DFT results

According to rev-vdW-DF2//r²SCAN+rVV10, the reaction RuCp2 → C10H9Ru* + H* (by C-H scission; RuCp2 = bis(cyclopentadienyl)ruthenium) at a full inhibitor layer of pyridine (bound by pyridine → pyridine*; 2.5 per nm²), less one molecule per cell, on clean (0001) facet of Ru (1.57 nm² of surface per supercell) (remark: not checked against measurements; from a constrained structure, not a true saddle) has an apparent barrier (transition state vs. separated reactants) of -0.41 eV, a transition-state energy relative to the adsorbed state of 0.10 eV and a change in transition-state energy on inhibition, inhibited minus uninhibited, most favourable site on each surface of 1.31 eV.

At the optB88-vdW//r²SCAN+rVV10 level, the reaction MoO2Cl2 → MoO2Cl* + Cl* at a full inhibitor layer of 3-hexyne (bound by hexyne → C6H9* + ½ H2; 3.0 per nm²), less one molecule per cell, on clean (111) facet of Pt (1.67 nm² of surface per supercell) (remark: not checked against measurements; from a constrained structure, not a true saddle) shows an apparent barrier (transition state vs. separated reactants) of -1.04 eV, a transition-state energy relative to the adsorbed state of 0.18 eV and a change in transition-state energy on inhibition, inhibited minus uninhibited, most favourable site on each surface of 0.06 eV.